Te on Cd's site in zinc-blende CdTe (F-43m) (charge +2, atom: Cd with 4 Te at 2.81 to 2.94 Å, 4.7 Å from the defect) was studied in PBEsol ΔSCF on r2SCAN geometries (remark: such values missed their lab check, which had only other elements), where its Cd 3d core-level binding energy shift from the defect-free crystal equals 0.51 eV.